First-principles data

Calculations on a nearest-neighbor Si_C–Mg_Si pair in 4H-silicon carbide (4H polytype, charge +3, spin 1/2, on the quasi-cubic site of C and the quasi-cubic site of Si, about Cs symmetry, nucleus: Si with 3 C at 1.86 to 1.89 Å, 3.25 Å from the atom with the most spin) with HSE yield a net spin within the atom's Voronoi cell of -0.033 electrons, a site-projected net spin of s character (PAW sphere) of -0.005 electrons, a spin-up minus spin-down p occupation in the atom's PAW sphere of -0.025 electrons and a d-projected spin magnetization within the atom's PAW sphere of 0.004 electrons.

Calculations on a nearest-neighbor Si_Hf–Lu_Hf pair in monoclinic hafnium oxide (charge 0, spin 1/2, about C1 symmetry, nucleus: Hf with 7 O at 2.02 to 2.27 Å, 2.12 Å from the atom with the most spin) with HSE (remark: a lower, rearranged state exists) yield a net spin within the atom's Voronoi cell of -0.015 electrons, a site-projected net spin of s character (PAW sphere) of -0.001 electrons, a spin-up minus spin-down p occupation in the atom's PAW sphere of -0.001 electrons and a d-projected spin magnetization within the atom's PAW sphere of -0.014 electrons.